PtGe₂ (Fm-3m, cubic)
functional: PBEsol
logarithmic mean energy of the phonons that couple: 8.6 meV
London penetration depth without defects: 42 nm
coherence length without defects: 269 nm
spread of the superconducting gap over the Fermi surface: 26 %
product of λ and the phonons' mean square energy: 117 meV²

Ca3Pt (Cmcm), (010) surface
functional: RPBE
adsorption energy of H by RPBE: -0.40 eV

SbCl₃ (P6₃/m, hexagonal)
functional: r²SCAN+rVV10
energy of formation: -0.97 eV per atom
lab value: SbCl3 (Pnma): formation enthalpy -91.3 kcal/mol (298 K)

Cs2NaSbCl6 double perovskite (Fm-3m)
functional: r²SCAN+rVV10
volume: 30.4 Å³ per atom

ZrCuGe₂ (P4/nmm, tetragonal)
functional: r2SCAN
net moment: 0.00 μB per atom

MgNiAs (F-43m)
functional: r2SCAN
net moment: 0.00 μB per atom

phenakite-type Li₂BeF₄
functional: r2SCAN
density: 2.19 g/cm³
energy above competing phases: -8 meV/atom
cohesive energy: 4.83 eV/atom

Mn₃As₂ (P-3m1, trigonal)
functional: r2SCAN
energy of formation: -0.41 eV per atom

SrLuPt2P2 (P-3m1)
functional: r2SCAN
net moment: 0.00 μB per atom

Mo2AlSi3 (C2)
functional: time-dependent LDA
main peak of electron energy loss by TDDFT: 20.9 eV

Tl₂FeGaSe₄ (P-4m2, tetragonal)
functional: r²SCAN+rVV10
largest atomic moment: 3.41 μB
magnetisation: 0.00 T
lead of parallel spins over the best other order: -459 meV per magnetic atom

Y2GeS (I41/amd), temperature: 300
functional: PET-OMAD, anharmonic (SCPH), static frequency at 300 K, on a structure that the potential relaxed and DFT didn't
static frequency of the lowest optical mode at Γ at 300 K by SCPH in a learned potential: 91 cm⁻¹

Tl₃NbO₄ (Imm2, orthorhombic)
functional: r2SCAN
volume: 21.4 Å³ per atom

Zr5Si3S (P63/mcm)
functional: PBEsol
density: 5.95 g/cm³
states at Fermi level: 0.35 per eV per atom

half-Heusler MgNiBi (F-43m, cubic)
functional: r²SCAN+rVV10, for the best-conducting or the mean polarisation
remark: above a zero of ε1 at 1.97 eV that is too damped to count
energy of the lowest plasmon for the best-conducting or the mean polarisation: 14.46 eV

LiCuS (R-3m, rhombohedral)
functional: HSE06
volume: 14.6 Å³ per atom